Computed values

orthorhombic GaS(100) surface (space group Pnnm), 10.4 Å thick film | HSE | E_vac − E_CBM: 3.77 eV
monoclinic Rb₂NaMnO₄(010) surface (space group P2₁/m), 11.9 Å thick film | r²SCAN+rVV10 | maximum local spin moment: 1.533 μ_B
cubic Ni₁₂Zn₃Ge (space group Im-3m) | BEEF-vdW (remark: doubtful: it includes the strain energy of another functional's geometry) | ΔE_mix vs. Pm-3m Ni₃Ge and Pm-3m Ni₃Zn: 1.767 meV per atom
CaPtAl₂, film with its surfaces parallel to the (11-20) planes, thickness: approx. 9 Å, indexing: ordered cell, substitution: In for outermost Al | WC | density of electronic states g(E) within roughly 0.2 eV on either side of the Fermi level: 0.533 states/eV per atom
monoclinic HfSn₂S₄Se₂ (space group C2/m) | DFT-LDA (remark: doubtful: the gap is so narrow that the bands may be inverted) | effective mass of electrons: 0.75 mₑ
orthorhombic Hf₂ZrCoCu₂Al₃ (space group Amm2) | GGA-PBEsol | volume per atom: 15.7 Å³ per atom
trigonal CaGe₂ (space group P-3m1), neutral Ge vacancy defect (VGe) (site 2 of 4), 36-atom simulation cell, Ge-rich chemical potentials | PET-OMAD-S (machine-learned potential) | defect formation enthalpy ΔH_f: 2.21 eV
L21 Co₂FeSi | GGA-PBEsol (remark: doubtful) | spin polarization near E_F: -66.90 %
rhombohedral Ba₂SrRuO₆ (space group R-3), O-site F (FO), 1 out of 18 | GGA-PBEsol (remark: not the ground state) | length of lattice vector a: 6.011 angstrom | cell length c: 14.59 angstrom | mean separation between the doped site and its nearest neighbour (NN): 2.185 angstrom | relative change in volume per atom: 0.771 %
rhombohedral Cu₃Si₂(10-11) surface (space group R-3m), 6.9 Å thick film | vdW-DF-C09 | workfunction: 4.47 eV
Ta3Co4Ge2Si2 (space group Immm) | r²SCAN | density of electronic states g(E) within roughly 0.4 eV on either side of the Fermi level: 0.472 states/eV per atom
orthorhombic W₂BC₂ (space group Imm2) | N12 | density of electronic states g(E) within roughly 0.4 eV on either side of the Fermi level: 0.426 states/eV per atom
Ti2Nb4CN5 (space group P1) | HSE | density of electronic states g(E) within roughly 0.4 eV on either side of the Fermi level: 0.340 states/eV per atom
Rb2TeBr4I2 (space group I4/m), (101) surface, 12.7 Å film | BEEF-vdW | E_vac − E_CBM: 4.06 eV
tetragonal SnGe₅ (space group P-4m2), Ge-site Al (AlGe) (site 3 of 6), 1 out of 20 | GGA-PBEsol | substitutional energy: 0.25 eV
tetragonal TiS₂ (space group I4₁/amd), Ti-site Fe (FeTi), 1 out of 8 | SOGGA | substitutional energy: 3.28 eV
tetragonal Ca₆VS₄O₄ (space group I4/mmm) | GGA-PBEsol | density ρ: 2.856 g/cm³ | average nearest-neighbor distance: 2.371 angstrom | length of lattice vector a: 7.484 angstrom | cell length c: 10.04 angstrom | average distance from O to the nearest atom: 1.967 angstrom | average distance from S to the nearest atom: 2.576 angstrom
trigonal BaLa₂Se₃(10-10) surface (space group P-3m1), 3.8 Å thick film | HSE | theoretical energy gap: 0.00 eV
tetragonal UPS (space group P4/nmm), neutral interstitial O atom (Oᵢ), relative to the pure elements, supercell of 24 atoms | r²SCAN (remark: doubtful: it includes the strain energy of another functional's geometry) | defect formation enthalpy ΔH_f: -2.41 eV
calcite CaCO₃ (space group R-3c), O-site P (PO), 1 out of 24 | GGA-PBEsol | net μ_spin per cell: 1 μ_B | maximum local spin moment: 0.222 μ_B
ScHf2N3 (space group P-3m1) | GGA-PBEsol | density of electronic states g(E) within roughly 0.2 eV on either side of the Fermi level: 0.249 states/eV per atom | modulus of rigidity (Hill average): 178.9 GPa | VRH Young's modulus: 435.6 GPa | C11: 489.6 GPa | C12: 133.8 GPa | C13: 150.9 GPa
Y2CoZn (space group Fm-3m), (110) surface, 7.2 Å film | GGA-PBEsol | density of electronic states g(E) within roughly 0.2 eV on either side of the Fermi level: 0.885 states/eV per atom
monoclinic CsRbSn₂Bi₂ (space group Cm) | r²SCAN | density ρ: 5.665 g/cm³ | average nearest-neighbor distance: 3.273 angstrom | length of lattice vector a: 29.14 angstrom | lattice parameter b: 4.601 angstrom | cell length c: 7.935 angstrom | conventional unit-cell parameter β: 105.7 degrees
monoclinic Hf₃S₄Te₂ (space group C2/m) | r²SCAN+SOC (remark: doubtful: it includes the strain energy of another functional's geometry) | ΔH_f: -1.52 eV/atom